Relaxed structures from a DFT study of an O vacancy near the interface of HfO2/SiO2 on Si(001) (model 2)

They can include metastable forms and reference structures, such as a clean host or a free molecule. Learned potentials proposed many of the starting structures, and made any amorphous part.

A periodic cell (H4Hf33O129Si122, charge +2), relaxed in HSE06:
288
Lattice="10.8885 0 0 0 10.8885 0 -0.2638 -0.329 39.0348" pbc="T T T"
O 7.948 7.974 0.201
O 2.655 2.571 0.342
O 2.729 8.067 0.259
Si 1.632 6.907 0.619
Si 9.013 9.163 0.578
Si 7.344 1.618 0.662
Si 6.837 6.882 0.711
Si 1.566 1.433 0.771
Si 8.96 3.423 0.753
Si 3.743 3.7 0.79
Si 3.834 9.184 0.754
Si 10.763 8.02 1.761
Si 5.452 2.514 1.864
Si 8.019 5.229 1.928
Si 10.763 2.528 1.989
Si 2.614 5.304 2.057
Si 5.356 8.03 2.097
Si 2.662 10.72 2.051
Si 8.084 10.747 2.053
Si 9.455 6.625 3.216
Si 4.086 1.194 3.321
Si 6.684 3.903 3.332
Si 1.21 9.332 3.277
Si 9.511 1.131 3.402
Si 1.208 3.94 3.351
Si 4.014 6.614 3.406
Si 6.692 9.424 3.413
Si 2.657 2.563 4.638
Si 8.104 7.988 4.636
Si 8.087 2.536 4.664
Si 5.353 5.235 4.733
Si 10.758 5.301 4.688
Si 2.595 7.992 4.664
Si 10.832 10.661 4.74
Si 5.34 10.742 4.771
Si 1.321 1.177 6.021
Si 9.422 3.907 6.038
Si 1.259 6.633 6.04
Si 6.739 6.625 6.02
Si 6.736 1.207 6.069
Si 3.98 3.894 6.074
Si 3.954 9.342 6.051
Si 9.439 9.318 6.065
Si 10.82 2.534 7.359
Si 5.372 2.551 7.423
Si 2.616 5.273 7.402
Si 8.07 5.265 7.399
Si 5.345 7.968 7.372
Si 10.803 7.969 7.419
Si 2.628 10.708 7.419
Si 8.075 10.702 7.403
Si 4.014 1.168 8.748
Si 9.454 1.183 8.736
Si 1.267 3.895 8.744
Si 6.708 9.318 8.738
Si 6.727 3.921 8.787
Si 3.986 6.625 8.766
Si 9.436 6.606 8.758
Si 1.264 9.339 8.776
Si 2.657 2.542 10.075
Si 8.135 2.567 10.118
Si 10.777 5.234 10.105
Si 5.343 5.268 10.132
Si 2.635 7.99 10.145
Si 8.072 7.962 10.104
Si 5.357 10.678 10.088
Si 10.753 10.674 10.106
Si 6.76 1.149 11.38
Si 1.263 1.168 11.362
Si 1.226 6.599 11.448
Si 4.007 3.875 11.478
Si 6.726 6.616 11.485
Si 9.394 9.313 11.5
Si 4.017 9.356 11.502
Si 9.471 3.919 11.557
Si 5.439 2.47 12.75
Si 0.019 2.497 12.808
Si 2.594 5.245 12.781
Si 10.737 7.918 12.846
Si 2.58 10.75 12.756
Si 8.031 10.715 12.829
Si 8.036 5.266 12.91
Si 5.422 8.011 12.855
Si 9.492 1.149 14.105
Si 3.968 1.225 14.082
Si 4.008 6.596 14.07
Si 1.254 9.333 14.085
Si 1.366 3.829 14.235
Si 6.721 3.781 14.228
Si 9.335 6.659 14.335
Si 6.665 9.449 14.312
Si 4.955 4.869 15.301
Si 2.817 8.144 15.333
Si 3.391 3.09 15.412
Si 10.511 4.896 15.366
Si 10.645 10.505 15.432
Si 8.371 2.621 15.521
Si 4.876 10.506 15.52
Si 8.287 8.427 15.678
O 9.409 3.82 15.908
O 3.869 9.267 15.898
O 9.525 9.439 16.022
H 0.402 0.249 16.618
O 2.115 7.419 16.623
H 5.252 5.221 16.721
O 0.363 5.343 16.734
O 8.05 1.841 16.935
O 5.071 0.346 16.99
O 3.815 2.678 16.99
O 7.592 8.271 17.199
Si 1.172 6.466 17.478
Si 4.66 1.638 17.879
O 0.047 7.406 18.18
Si 7.613 1.402 18.418
O 2.077 5.605 18.531
O 6.091 1.991 18.616
Si 7.576 9.042 18.611
O 7.621 10.65 18.555
O 3.596 1.44 19.134
O 3.908 7.352 19.098
O 4.105 9.884 19.418
O 8.656 1.979 19.544
O 8.823 8.449 19.527
O 6.316 8.509 19.531
Si 10.352 7.861 19.58
Si 3.051 6.112 19.681
Si 4.743 8.487 19.872
Si 3.631 0.29 20.221
O 4.124 5.064 20.248
O 0.532 8.75 20.345
O 10.011 6.531 20.52
O 10.521 3.693 20.619
O 6.723 5.761 20.716
Si 9.659 2.303 20.783
O 2.025 6.514 20.913
O 2.235 -0.16 20.983
O 10.719 1.048 21.01
Si 5.382 5.05 21.25
O 4.243 8.314 21.437
O 4.586 0.645 21.467
Hf 8.221 6.722 21.522
O 5.573 3.51 21.674
Hf 1.984 8.455 21.674
Hf 0.227 5.203 21.777
Si 1.013 0.481 21.934
O 6.989 10.474 21.894
O 8.804 2.374 22.18
O 9.041 8.67 22.342
Si 5.62 0.193 22.572
O 9.098 5.417 22.647
O 6.776 7.882 22.615
O 0.706 9.953 22.732
O 5.048 5.687 22.781
Si 7.599 9.285 22.803
O 0.575 7.252 22.947
O 1.603 1.554 22.953
O -0.039 3.811 23.193
O 2.075 4.94 23.162
O 5.967 1.465 23.541
O 2.888 8.123 23.507
Hf 5.347 3.579 23.59
Hf 4.896 7.718 23.608
O 5.245 9.933 23.685
Hf 9.048 3.34 23.855
Hf 10.393 8.732 23.931
Hf 1.601 3.14 24.157
O 7.143 3.998 24.274
O 7.844 9.84 24.316
O 3.681 2.836 24.398
Hf 2.009 6.485 24.437
O 8.941 7.587 24.962
O 8.234 1.864 25.244
O 3.872 6.563 25.17
Hf 6.586 0.44 25.303
O -0.101 2.382 25.283
O 6.153 7.605 25.327
O 10.672 10.139 25.395
O 0.681 5.228 25.455
O 0.655 7.748 25.524
O 5.24 4.435 25.948
O 9.109 4.448 25.871
Hf 10.006 6.285 26.124
O 2.053 3.382 26.192
Hf 9.756 0.858 26.287
O 5.826 2.014 26.265
Hf 7.676 8.637 26.334
Hf 7.195 3.652 26.371
Hf 3.928 2.859 26.507
O 5.632 10.039 26.518
Hf 5.278 6.359 26.733
O 8.092 10.607 26.667
Hf 0.24 3.675 27.067
Hf 0.719 9.162 27.091
O 3.299 1.076 27.27
O 2.715 8.943 27.272
O 9.513 8.023 27.362
O 6.97 5.321 27.501
O 9.753 2.311 27.726
O 0.005 -0.011 27.868
O 10.538 5.52 27.929
O 6.681 7.848 27.935
Hf 4.186 10.223 27.889
O 3.868 6.352 28.121
O 7.346 2.93 28.322
O 3.872 3.465 28.467
O 1.172 2.608 28.551
O 0.837 7.976 28.721
O 4.989 0.703 29.197
Hf 2.809 7.721 29.243
Hf 2.881 1.737 29.287
Hf 9.894 7.234 29.328
O 4.628 8.731 29.376
O 2.569 10.495 29.408
O 8.533 0.633 29.541
Hf 10.499 1.333 29.458
Hf 7.182 4.577 29.513
Hf 6.702 1.518 29.62
O 8.728 5.706 29.879
O 5.814 5.99 29.967
Hf 6.387 7.93 29.95
Hf 4.077 4.651 30.149
O 8.451 8.498 30.07
O 5.719 3.206 30.311
O 2.696 6.021 30.422
O 1.384 1.319 30.599
O 10.504 10.476 30.787
O 10.431 2.901 31.037
O 2.933 3.163 30.954
O -0.131 6.563 30.995
O 2.082 8.321 31.109
O 7.898 3.849 31.301
Hf 1.688 10.279 31.294
Hf 8.532 10.372 31.313
O 7.164 1.2 31.543
O 6.678 9.355 31.536
Hf 9.719 4.822 31.577
O 3.442 -0.238 32.059
Hf 1.285 2.746 32.1
O 5.006 4.735 32.161
Hf 1.598 6.627 32.231
Hf 6.279 2.931 32.421
O 0.817 4.67 32.432
O 5.533 7.42 32.387
O 1.123 0.736 32.98
O 4.933 1.639 33.038
Si 6.203 8.797 33.022
Si 4.84 6.07 33.108
O 3.284 6.357 33.245
O 9.003 5.413 33.271
O 8.86 10.437 33.253
Si 4.26 0.226 33.357
O 0.674 7.722 33.562
O 5.252 9.875 33.732
O 7.453 8.48 33.995
O 6.707 3.492 34.213
O 1.542 2.658 34.389
O 5.7 5.911 34.438
Si 1.686 0.965 34.492
O 3.2 0.454 34.586
Si 8.557 9.57 34.599
Si 9.268 5.223 34.855
O 10.181 3.875 34.995
Si 0.108 7.726 35.074
Si 6.452 4.706 35.238
O 9.945 8.956 35.166
O 10.112 6.435 35.436
Si 0.774 3.613 35.574
O 0.808 0.411 35.693
O 7.918 5.165 35.722
O 1.621 4.94 35.775
O 7.857 10.333 35.839
O 1.382 7.59 36.084
O 5.484 4.369 36.457
Si 1.929 6.209 36.781
O 0.681 2.681 36.873
O 9.499 1.038 37.027
Si 0.206 1.131 37.04
O 3.54 6.199 36.954
Si 8.326 -0.051 37.322
Si 4.675 5.209 37.585
O 7.115 0.67 38.126
O 1.109 5.933 38.151
O 8.982 9.624 38.18
O 0.808 0.474 38.361
H 9.072 3.465 38.395
O 3.947 4.076 38.439
O 5.75 6.059 38.418
H 4.199 9.446 38.577

A periodic cell (H4Hf33O129Si122, charge +1, net moment 1 μB), relaxed in HSE06:
288
Lattice="10.8885 0 0 0 10.8885 0 -0.2638 -0.329 39.0348" pbc="T T T"
O 7.95 7.978 0.201
O 2.73 8.072 0.265
O 2.663 2.577 0.351
Si 1.639 6.903 0.61
Si 9.016 9.169 0.566
Si 7.35 1.622 0.651
Si 8.964 3.43 0.743
Si 6.836 6.881 0.692
Si 3.836 9.189 0.748
Si 1.571 1.433 0.751
Si 3.749 3.708 0.792
Si 10.767 8.023 1.749
Si 5.459 2.518 1.859
Si 8.02 5.235 1.919
Si 10.767 2.531 1.974
Si 2.665 10.727 2.044
Si 8.089 10.752 2.046
Si 2.618 5.31 2.06
Si 5.361 8.033 2.087
Si 9.457 6.632 3.208
Si 4.089 1.2 3.315
Si 1.208 3.942 3.345
Si 6.688 3.911 3.327
Si 1.212 9.337 3.268
Si 9.515 1.14 3.394
Si 4.018 6.623 3.404
Si 6.695 9.43 3.404
Si 2.66 2.57 4.633
Si 8.108 7.996 4.63
Si 8.092 2.545 4.66
Si 5.357 5.244 4.729
Si 10.759 5.308 4.681
Si 2.598 8.002 4.66
Si 10.836 10.669 4.732
Si 5.343 10.749 4.764
Si 1.323 1.186 6.017
Si 9.425 3.918 6.035
Si 1.261 6.642 6.035
Si 6.742 6.636 6.017
Si 3.957 9.353 6.048
Si 6.739 1.216 6.063
Si 3.983 3.904 6.069
Si 9.442 9.329 6.059
Si 10.824 2.545 7.357
Si 5.376 2.562 7.419
Si 2.62 5.285 7.398
Si 8.074 5.277 7.397
Si 5.349 7.98 7.37
Si 10.806 7.98 7.414
Si 2.631 10.719 7.417
Si 8.079 10.714 7.399
Si 4.016 1.182 8.746
Si 9.456 1.197 8.733
Si 1.27 3.908 8.743
Si 6.711 9.332 8.736
Si 6.729 3.935 8.784
Si 3.99 6.638 8.764
Si 9.438 6.62 8.758
Si 1.266 9.351 8.773
Si 2.66 2.557 10.075
Si 8.138 2.583 10.116
Si 10.78 5.249 10.104
Si 5.349 5.284 10.133
Si 2.637 8.004 10.143
Si 8.074 7.978 10.106
Si 5.36 10.692 10.087
Si 10.756 10.687 10.103
Si 1.265 1.182 11.361
Si 6.763 1.166 11.379
Si 1.228 6.616 11.449
Si 4.012 3.892 11.478
Si 6.729 6.633 11.491
Si 9.396 9.332 11.503
Si 4.019 9.37 11.502
Si 9.473 3.936 11.556
Si 0.021 2.514 12.805
Si 5.443 2.489 12.752
Si 2.599 5.264 12.781
Si 10.739 7.936 12.849
Si 8.033 10.736 12.831
Si 2.585 10.766 12.755
Si 8.045 5.286 12.916
Si 5.421 8.028 12.861
Si 3.97 1.244 14.081
Si 9.492 1.174 14.109
Si 4.005 6.615 14.081
Si 1.258 9.351 14.085
Si 1.37 3.846 14.229
Si 6.726 3.802 14.23
Si 9.341 6.682 14.347
Si 6.665 9.473 14.313
Si 4.956 4.883 15.303
Si 2.811 8.162 15.35
Si 3.388 3.106 15.414
Si 10.53 4.921 15.373
Si 10.649 10.527 15.429
Si 8.378 2.65 15.531
Si 4.875 10.53 15.528
Si 8.283 8.454 15.685
O 9.419 3.851 15.903
O 3.87 9.287 15.893
O 9.529 9.46 16.01
H 0.408 0.271 16.612
O 2.101 7.454 16.638
H 5.256 5.235 16.721
O 0.416 5.347 16.725
O 8.056 1.879 16.94
O 5.057 0.379 16.987
O 3.795 2.695 16.989
O 7.575 8.312 17.187
Si 1.182 6.481 17.508
Si 4.651 1.667 17.891
O 0.03 7.381 18.2
Si 7.609 1.443 18.429
O 7.59 10.693 18.53
O 6.085 2.041 18.599
O 2.104 5.636 18.551
Si 7.577 9.083 18.61
O 3.599 1.473 19.148
O 3.896 7.41 19.111
O 4.149 9.937 19.43
O 6.325 8.527 19.521
O 8.865 8.551 19.47
O 8.645 2.018 19.552
Si 10.347 7.892 19.596
Si 3.056 6.167 19.717
Si 4.754 8.527 19.894
Si 3.634 0.323 20.243
O 4.144 5.133 20.275
O 0.559 8.767 20.327
O 10.488 3.766 20.599
O 9.98 6.58 20.552
Si 9.65 2.365 20.798
O 6.749 5.789 20.765
O 2.015 6.555 20.935
O 2.226 -0.129 20.969
O 10.727 1.117 20.998
Si 5.395 5.093 21.289
O 4.571 0.675 21.501
O 4.251 8.354 21.452
Hf 8.242 6.718 21.633
O 5.566 3.548 21.691
Hf 1.962 8.502 21.721
Hf 0.237 5.237 21.806
O 6.976 10.476 21.809
Si 1.009 0.526 21.927
O 8.799 2.421 22.192
O 9.072 8.663 22.292
Si 5.654 0.215 22.56
O 6.799 7.927 22.647
O 9.155 5.439 22.744
Si 7.649 9.331 22.74
O 0.681 10.001 22.71
O 5.065 5.729 22.814
O 1.63 1.581 22.938
O 0.567 7.334 22.997
O -0.009 3.774 23.128
O 2.057 5.004 23.164
O 6.034 1.486 23.512
O 2.906 8.173 23.54
Hf 5.379 3.563 23.62
Hf 4.907 7.723 23.634
O 5.332 9.968 23.706
Hf 9.101 3.34 23.903
Hf 10.365 8.82 24.006
Hf 1.62 3.176 24.141
O 8.011 9.96 24.191
O 7.181 3.991 24.283
O 3.69 2.802 24.354
Hf 1.974 6.538 24.476
O 8.961 7.678 24.985
O -0.115 2.42 25.239
O 3.834 6.564 25.199
Hf 6.672 0.418 25.264
O 8.266 1.865 25.263
O 6.142 7.546 25.325
O 0.669 5.245 25.423
O -0.005 10.234 25.401
O 0.657 7.826 25.632
O 5.219 4.384 25.907
O 9.101 4.48 25.91
O 5.852 1.973 26.225
O 2.063 3.353 26.163
Hf 9.976 6.321 26.153
Hf 9.801 0.849 26.289
Hf 7.181 3.634 26.385
Hf 7.552 8.582 26.433
Hf 3.927 2.739 26.466
O 5.728 10.042 26.5
O 8.192 10.528 26.608
Hf 5.207 6.31 26.768
Hf 0.257 3.698 27.056
Hf 1.097 9.366 27.078
O 3.344 0.936 27.23
O 3.004 8.813 27.275
O 6.888 5.279 27.523
O 9.074 7.664 27.472
O 9.765 2.32 27.7
O 0.05 0.014 27.868
O 10.671 5.533 27.917
O 6.368 7.824 27.921
Hf 4.414 10.133 28.052
O 3.839 6.195 28.228
O 7.328 2.877 28.314
O 3.859 3.402 28.387
O 1.167 2.62 28.52
O 0.788 8.056 28.547
Hf 2.874 1.697 29.224
O 4.794 0.799 29.319
Hf 9.912 7.191 29.318
Hf 2.758 7.671 29.258
O 2.46 10.357 29.295
Hf 10.504 1.347 29.445
Hf 7.183 4.531 29.525
O 8.584 0.677 29.551
Hf 6.674 1.41 29.572
O 4.5 8.655 29.588
O 8.813 5.576 29.81
Hf 4.081 4.662 30.034
O 5.857 5.977 29.99
Hf 6.357 7.971 29.995
O 8.45 8.432 30.085
O 5.697 3.187 30.272
O 2.687 5.993 30.475
O 1.411 1.275 30.562
O 10.489 10.449 30.78
O 2.919 3.164 30.868
O 10.457 2.88 31.018
O -0.145 6.505 31.005
O 1.93 8.261 31.067
Hf 1.641 10.228 31.24
O 7.87 3.838 31.347
Hf 8.503 10.331 31.255
O 7.107 1.163 31.493
Hf 9.711 4.772 31.573
O 6.7 9.295 31.625
Hf 1.328 2.729 32.051
O 4.955 4.708 32.137
O 3.393 10.505 32.064
Hf 1.575 6.57 32.243
Hf 6.204 2.891 32.36
O 5.501 7.39 32.436
O 0.811 4.624 32.454
O 1.117 0.739 32.948
O 4.849 1.579 32.962
Si 4.801 6.024 33.101
Si 6.188 8.747 33.084
O 8.835 10.375 33.218
Si 4.219 0.156 33.327
O 9.015 5.406 33.276
O 3.252 6.332 33.283
O 0.634 7.657 33.582
O 5.234 9.846 33.766
O 7.421 8.441 34.085
O 6.63 3.411 34.185
O 1.564 2.643 34.385
O 5.663 5.842 34.435
Si 1.672 0.949 34.46
O 3.173 0.405 34.572
Si 8.548 9.55 34.586
Si 9.258 5.191 34.851
O 10.188 3.853 34.998
Si 0.072 7.688 35.085
Si 6.424 4.631 35.205
O 9.928 8.935 35.18
O 10.07 6.407 35.487
Si 0.788 3.595 35.55
O 0.78 0.41 35.667
O 7.895 5.073 35.695
O 1.627 4.927 35.77
O 7.881 10.364 35.826
O 1.353 7.571 36.1
O 5.48 4.33 36.464
Si 1.927 6.194 36.768
O 0.705 2.677 36.867
Si 0.218 1.133 37.021
O 3.54 6.194 36.951
O 9.51 1.058 37.065
Si 8.336 -0.039 37.307
Si 4.68 5.202 37.564
O 7.119 0.672 38.123
O 1.127 5.913 38.156
O 8.981 9.632 38.176
O 0.834 0.472 38.343
H 9.076 3.481 38.39
O 5.755 6.06 38.402
O 3.953 4.092 38.453
H 4.2 9.45 38.572

A periodic cell (H4Hf33O129Si122), relaxed in HSE06:
288
Lattice="10.8885 0 0 0 10.8885 0 -0.2638 -0.329 39.0348" pbc="T T T"
O 7.95 7.973 0.211
O 2.731 8.071 0.278
O 2.667 2.574 0.367
Si 7.353 1.618 0.647
Si 1.644 6.895 0.606
Si 9.016 9.166 0.563
Si 1.573 1.425 0.74
Si 8.965 3.429 0.739
Si 6.832 6.875 0.684
Si 3.75 3.708 0.803
Si 3.838 9.187 0.75
Si 10.77 8.019 1.745
Si 5.463 2.516 1.862
Si 8.02 5.233 1.917
Si 10.769 2.527 1.967
Si 2.666 10.727 2.045
Si 8.092 10.751 2.047
Si 2.618 5.309 2.07
Si 5.364 8.029 2.087
Si 9.457 6.632 3.205
Si 4.09 1.201 3.316
Si 1.206 3.939 3.345
Si 6.69 3.911 3.329
Si 1.213 9.336 3.266
Si 9.517 1.141 3.393
Si 4.019 6.625 3.407
Si 6.696 9.43 3.403
Si 2.662 2.572 4.634
Si 8.11 7.998 4.63
Si 8.096 2.548 4.661
Si 5.361 5.247 4.731
Si 10.759 5.309 4.68
Si 2.6 8.006 4.662
Si 10.839 10.672 4.731
Si 5.345 10.751 4.765
Si 1.325 1.189 6.018
Si 9.426 3.922 6.038
Si 1.262 6.645 6.035
Si 6.745 6.64 6.019
Si 6.741 1.22 6.064
Si 3.985 3.908 6.07
Si 9.444 9.333 6.058
Si 3.958 9.357 6.051
Si 5.379 2.568 7.42
Si 10.827 2.551 7.358
Si 2.623 5.291 7.4
Si 8.077 5.284 7.4
Si 5.353 7.986 7.372
Si 10.808 7.986 7.415
Si 2.634 10.726 7.42
Si 8.082 10.72 7.4
Si 4.019 1.19 8.749
Si 9.459 1.205 8.735
Si 1.273 3.916 8.745
Si 6.714 9.34 8.738
Si 6.732 3.943 8.786
Si 3.993 6.646 8.767
Si 9.44 6.629 8.761
Si 1.269 9.358 8.775
Si 2.665 2.568 10.079
Si 8.142 2.593 10.118
Si 5.355 5.294 10.136
Si 10.785 5.26 10.107
Si 2.641 8.014 10.145
Si 8.077 7.989 10.111
Si 5.365 10.702 10.09
Si 10.76 10.697 10.105
Si 1.269 1.193 11.362
Si 6.766 1.179 11.381
Si 4.017 3.904 11.482
Si 1.232 6.627 11.453
Si 6.732 6.645 11.497
Si 9.4 9.344 11.507
Si 4.024 9.381 11.504
Si 9.477 3.948 11.559
Si 0.027 2.527 12.806
Si 5.45 2.502 12.755
Si 2.605 5.277 12.785
Si 2.591 10.78 12.755
Si 8.037 10.751 12.835
Si 8.053 5.301 12.922
Si 10.744 7.95 12.853
Si 5.423 8.041 12.868
Si 9.496 1.193 14.111
Si 3.975 1.258 14.083
Si 4.005 6.63 14.09
Si 1.266 9.367 14.086
Si 6.733 3.818 14.233
Si 1.377 3.859 14.23
Si 6.668 9.489 14.315
Si 9.349 6.698 14.355
Si 4.961 4.897 15.306
Si 3.394 3.119 15.419
Si 10.547 4.941 15.382
Si 2.809 8.177 15.363
Si 10.657 10.546 15.428
Si 8.386 2.672 15.538
Si 4.878 10.549 15.536
Si 8.286 8.473 15.688
O 9.429 3.873 15.899
O 3.874 9.303 15.889
O 9.539 9.476 15.996
H 0.418 0.29 16.608
O 2.086 7.481 16.642
H 5.263 5.25 16.723
O 0.454 5.354 16.72
O 8.062 1.905 16.939
O 5.054 0.405 16.984
O 3.796 2.71 16.988
O 7.571 8.339 17.174
Si 1.194 6.491 17.533
Si 4.654 1.689 17.904
O 0.027 7.362 18.222
Si 7.618 1.471 18.438
O 7.582 10.723 18.506
O 6.093 2.072 18.588
O 2.142 5.657 18.553
Si 7.586 9.111 18.608
O 3.895 7.459 19.104
O 3.607 1.503 19.156
O 8.9 8.616 19.422
O 4.175 9.981 19.424
O 8.654 2.048 19.548
O 6.333 8.546 19.5
Si 10.348 7.911 19.616
Si 3.074 6.212 19.733
Si 4.765 8.563 19.898
Si 3.639 0.347 20.254
O 4.179 5.195 20.283
O 0.578 8.787 20.314
O 10.477 3.825 20.576
O 9.961 6.61 20.574
Si 9.655 2.422 20.806
O 6.783 5.815 20.801
O 2.021 6.591 20.935
O 2.224 -0.096 20.956
O 10.735 1.175 20.998
Si 5.416 5.138 21.319
O 4.575 0.69 21.511
O 4.272 8.394 21.451
O 5.558 3.588 21.702
Hf 8.267 6.722 21.721
O 6.981 10.473 21.72
Hf 0.257 5.264 21.832
Hf 1.951 8.537 21.751
Si 1.015 0.571 21.927
O 8.787 2.48 22.182
O 9.115 8.652 22.237
Si 5.705 0.233 22.526
O 6.845 7.981 22.68
Si 7.723 9.383 22.676
O 0.676 10.047 22.702
O 9.22 5.465 22.826
O 5.088 5.786 22.826
O 1.662 1.61 22.93
O 0.58 7.401 23.007
O 0.017 3.737 23.073
O 2.042 5.058 23.157
O 6.112 1.508 23.451
O 2.938 8.219 23.547
Hf 5.416 3.522 23.637
Hf 4.938 7.736 23.654
O 5.433 10.012 23.711
Hf 9.135 3.365 23.922
O 8.199 10.12 24.033
Hf 1.641 3.217 24.132
Hf 10.362 8.908 24.062
O 3.692 2.79 24.32
O 7.211 4.013 24.273
Hf 1.961 6.599 24.494
O 8.956 7.777 25.024
Hf 6.735 0.404 25.219
O -0.098 2.453 25.226
O 3.828 6.572 25.191
O 8.294 1.887 25.264
O 6.15 7.537 25.337
O 0.651 5.269 25.383
O 0.107 10.293 25.433
O 0.66 7.868 25.647
O 5.218 4.365 25.872
O 9.105 4.513 25.915
O 5.854 1.967 26.107
O 2.082 3.391 26.146
Hf 9.969 6.369 26.144
Hf 9.833 0.863 26.285
Hf 3.926 2.686 26.434
Hf 7.182 3.63 26.383
Hf 7.474 8.573 26.537
O 5.773 10.055 26.48
O 8.247 10.491 26.523
Hf 5.161 6.278 26.775
Hf 0.26 3.73 27.038
O 3.32 0.897 27.192
Hf 1.22 9.458 27.173
O 3.088 8.703 27.308
O 6.858 5.259 27.525
O 8.951 7.553 27.52
O 9.755 2.352 27.682
O 0.049 0.057 27.888
O -0.172 5.571 27.889
O 6.196 7.798 27.91
Hf 4.535 10.027 28.132
O 3.8 6.106 28.243
O 7.255 2.825 28.284
O 3.869 3.357 28.348
O 1.151 2.661 28.506
O 0.751 8.074 28.523
Hf 2.857 1.679 29.153
O 2.37 10.251 29.191
O 4.715 0.778 29.325
Hf 9.914 7.136 29.314
Hf 2.736 7.622 29.252
Hf 10.485 1.377 29.44
Hf 7.16 4.491 29.522
O 8.592 0.717 29.567
Hf 6.639 1.315 29.552
O 4.428 8.59 29.693
O 8.852 5.465 29.769
Hf 4.086 4.646 30.002
O 5.861 5.95 29.98
Hf 6.352 8.035 30.004
O 8.465 8.379 30.099
O 5.668 3.154 30.269
O 1.419 1.241 30.516
O 2.685 5.96 30.504
O 2.906 3.145 30.824
O 10.466 10.439 30.778
O 10.461 2.859 31.017
O -0.177 6.455 31.021
O 1.854 8.218 31.054
Hf 1.595 10.187 31.185
Hf 8.467 10.294 31.208
O 7.839 3.815 31.371
O 7.049 1.114 31.484
Hf 9.686 4.725 31.576
O 6.72 9.215 31.695
Hf 1.347 2.706 32.015
O 4.926 4.678 32.145
O 3.34 10.442 32.051
Hf 1.554 6.527 32.238
Hf 6.161 2.845 32.331
O 0.799 4.581 32.465
O 5.438 7.359 32.523
O 1.093 0.735 32.923
O 4.774 1.55 32.937
Si 4.754 5.973 33.129
Si 6.158 8.701 33.136
O 8.813 10.319 33.2
Si 4.172 0.113 33.301
O 9.005 5.378 33.292
O 3.202 6.263 33.328
O 0.601 7.6 33.595
O 5.205 9.832 33.772
O 6.588 3.338 34.185
O 7.377 8.417 34.166
Si 1.644 0.923 34.434
O 1.568 2.617 34.39
O 5.614 5.768 34.469
O 3.131 0.351 34.56
Si 8.533 9.526 34.578
Si 9.241 5.154 34.859
O 10.183 3.822 35.017
Si 0.04 7.647 35.09
Si 6.403 4.558 35.2
O 9.904 8.9 35.195
Si 0.792 3.568 35.54
O 10.041 6.369 35.523
O 0.743 0.399 35.651
O 7.875 5.004 35.695
O 1.626 4.901 35.777
O 7.9 10.382 35.822
O 1.327 7.545 36.111
O 5.486 4.276 36.496
Si 1.923 6.173 36.757
O 0.719 2.662 36.874
O 3.539 6.177 36.949
Si 0.222 1.123 37.013
O 9.514 1.066 37.112
Si 8.34 -0.038 37.301
Si 4.682 5.186 37.555
O 7.117 0.663 38.129
O 1.142 5.894 38.165
O 8.977 9.629 38.181
O 0.853 0.459 38.334
H 9.076 3.49 38.391
O 5.751 6.057 38.398
O 3.95 4.103 38.478
H 4.202 9.449 38.575
